Simulation summary

| Formula | System | Theory | Remark | Reaction energy (from the separated reactants to the adsorbed products) [eV] | Reaction energy (from the separated reactants to the separated products) [eV] |
|---|---|---|---|---|---|
| amorphous MoO₃ surface bearing 4.1 OH groups per square nanometer, a model of the native oxide on Mo metal | reaction O-[C3H9Si]* + HfCl4 → O-HfCl3* + [C3H9Si]Cl at a full inhibitor layer of (dimethylamino)trimethylsilane (bound by SiMe3(NMe2) + H* → SiC3H9* + C2H7N; 2.7 per nm²), A = 1.46 nm² per cell | ωB97M-V//r2SCAN+rVV10 | not checked against measurements; one patch of a glass that a learned potential made | 0.41 | 0.19 |